DFT results

* tetragonal PbTiO3 in P4mm, Er on Ti's site: r2SCAN meta-GGA (remark: this charge state isn't settled) erbium Bader net charge at a total defect charge of +1 2.18 e